{"compound": "LiAg₃Au₃ (010) surface", "space_group": "Cmmm, no. 65", "method": "the study of adsorption in HSE06+D4 (starting from r2SCAN's structures)", "HSE06-D4 adsorption energy of HCOO [eV]": -1.11}